First-principles data

Compound & Case & Method & Remark & Result \\
\hline
a-InZnO (In:Zn = 1:3) & 18 In atoms, defect-free, melt-quenched sample 6 & r2SCAN with semicore states & such values missed their lab check, which had only other elements; a learned potential made the glass & mean absolute C_Q(¹¹⁵In) (all sites) 202 MHz; mean absolute ¹¹⁵In quadrupolar coupling constant C_Q over the 9 sites coordinated by 5 O atoms 175 MHz; mean absolute ¹¹⁵In quadrupolar coupling constant C_Q over the 8 sites coordinated by 6 O atoms 217 MHz \\
amorphous phase of In-Ga-Zn-O with 3:2:1 cation stoichiometry & 36 In atoms, defect-free, melt-quenched sample 7 & LAK on r2SCAN geometries & such values missed their lab check, which had only other elements; a learned potential made the glass & mean absolute C_Q(¹¹⁵In) (all sites) 193 MHz; mean absolute ¹¹⁵In quadrupolar coupling constant C_Q over the 13 sites coordinated by 5 O atoms 252 MHz; mean absolute ¹¹⁵In quadrupolar coupling constant C_Q over the 22 sites coordinated by 6 O atoms 161 MHz \\
amorphous phase of In-Ga-Zn-O with 5:1:3 cation stoichiometry & 40 In atoms, defect-free, melt-quenched sample 6 & LAK on r2SCAN geometries & such values missed their lab check, which had only other elements; a learned potential made the glass & mean absolute C_Q(¹¹⁵In) (all sites) 194 MHz; mean absolute ¹¹⁵In quadrupolar coupling constant C_Q over the 20 sites coordinated by 5 O atoms 214 MHz; mean absolute ¹¹⁵In quadrupolar coupling constant C_Q over the 20 sites coordinated by 6 O atoms 174 MHz \\
a-InZnO (In:Zn = 1:2) & 24 In atoms, defect-free, melt-quenched sample 3 & LAK on r2SCAN geometries & such values missed their lab check, which had only other elements; a learned potential made the glass & mean absolute C_Q(¹¹⁵In) (all sites) 179 MHz; mean absolute ¹¹⁵In quadrupolar coupling constant C_Q over the 9 sites coordinated by 5 O atoms 202 MHz; mean absolute ¹¹⁵In quadrupolar coupling constant C_Q over the 14 sites coordinated by 6 O atoms 168 MHz \\
a-InGaO (In:Ga = 3:1) & 54 In atoms, defect-free, melt-quenched sample 6 & LAK on r2SCAN geometries & such values missed their lab check, which had only other elements; a learned potential made the glass & mean absolute C_Q(¹¹⁵In) (all sites) 201 MHz; mean absolute ¹¹⁵In quadrupolar coupling constant C_Q over the 25 sites coordinated by 5 O atoms 233 MHz; mean absolute ¹¹⁵In quadrupolar coupling constant C_Q over the 27 sites coordinated by 6 O atoms 166 MHz \\
amorphous phase of In-Ga-Zn-O with 1:4:1 cation stoichiometry & 12 In atoms, defect-free, melt-quenched sample 6 & LAK on r2SCAN geometries & such values missed their lab check, which had only other elements; a learned potential made the glass & mean absolute C_Q(¹¹⁵In) (all sites) 176 MHz; mean absolute ¹¹⁵In quadrupolar coupling constant C_Q over the 6 sites coordinated by 5 O atoms 186 MHz; mean absolute ¹¹⁵In quadrupolar coupling constant C_Q over the 4 sites coordinated by 6 O atoms 160 MHz \\